Crystal & Symmetry & Case & Functional & Remark & Result \\
\hline
ZrHfO4 & Pc & La_Zr-Si_Hf associate, polar orthorhombic phase, alternating Hf/Zr (001) layers, charge state 0, S = 1/2, approximately C1 symmetry & r2SCAN on HSE06 geometries & a lower, rearranged state exists & integrated spin density summed over all Hf sites -0.02 electrons; integrated spin density summed over all La sites 0.00 electrons; integrated spin density summed over all O sites 1.03 electrons; integrated spin density summed over all Si sites 0.00 electrons; integrated spin density summed over all Zr sites -0.01 electrons \\
monoclinic HfO2 & P21/c & Sr on Hf's site next to W on Hf's site, charge -2, spin 1, about C1 symmetry & HSE06 & - & integrated spin density summed over all Hf sites 0.07 electrons; integrated spin density summed over all O sites 0.44 electrons; integrated spin density summed over all Sr sites 0.00 electrons; integrated spin density summed over all W sites 1.49 electrons \\
zircon-type HfSiO4 & - & La_Hf-La_Hf associate, Q = 0, S = 1, ~C1 & PBEsol on HSE06 geometries & the defect's images may have set the spin's place & integrated spin density summed over all Hf sites -0.02 electrons; integrated spin density summed over all La sites 0.04 electrons; integrated spin density summed over all O sites 2.00 electrons; integrated spin density summed over all Si sites -0.02 electrons \\